Simulation summary

Al6PtNiCo2Rh2 [Imm2] by WC (remark: doubtful: it includes the strain energy of another functional's geometry) → formation energy referenced to the Immm phases of RhCoNiAl3 and RhCoPtAl3 7.109 meV atom⁻¹